DFT results

- Y2CF2 (No. 164), (11-20) face, 9.1 Å thick: HSE theoretical band gap Eg 1.57 eV
- MgCu2SiSe3Te (No. 8), (0 1 0) face, 8.2 Å thick: HSE theoretical band gap Eg 2.55 eV
- Au2Zn2In (No. 127): r2SCAN+SOC theoretical band gap Eg 0.00 eV
- Ni5Ga2Sb (No. 139), (1 0 0) face, 9.3 Å thick: HSE theoretical band gap Eg 0.00 eV
- Cs2SrSn2Se4 (No. 12), (0 1 0) face, 8.5 Å thick: HSE (remark: doubtful: the cells may differ in a second way, such as a distortion that only some of them made, so their differences needn't come from the stated change) theoretical band gap Eg 1.91 eV
- Ba3MgGe2 (No. 72), (0 1 0) face, 7.7 Å thick: BEEF-vdW theoretical band gap Eg 0.00 eV
- CoCu3Al6 (No. 156), (11-20) face, 4.1 Å thick: HISS theoretical band gap Eg 0.00 eV
- Sr3Al2Ge2, (010) film, about 7 Å thick: SOGGA theoretical band gap Eg 0.00 eV
- Sc2Zr2O7 (No. 12): HSE theoretical band gap Eg 6.03 eV
- Zr2TaSe2S3Te (No. 8): rev-vdW-DF2 theoretical band gap Eg 0.00 eV
- V3Cr2Al2 (R-3m), (10-11) surface, 14.3 Å film: r²SCAN (remark: doubtful) theoretical band gap Eg 0.00 eV
- Y2LuScO6 (No. 187), (11-20) face, 7.2 Å thick: r²SCAN theoretical band gap Eg 3.31 eV
- MgY3Ir2 (No. 123): r2SCAN+rVV10 theoretical band gap Eg 0.00 eV
- ilmenite NiTiO3 (No. 148): GGA-PBEsol (remark: not the ground state) theoretical band gap Eg 0.80 eV
- ZrIr2In (No. 139), (1 0 0) face, 6.4 Å thick: vdW-DF-C09 theoretical band gap Eg 0.00 eV
- Ir8AgPtCu2 (No. 44): DFT-LDA theoretical band gap Eg 0.00 eV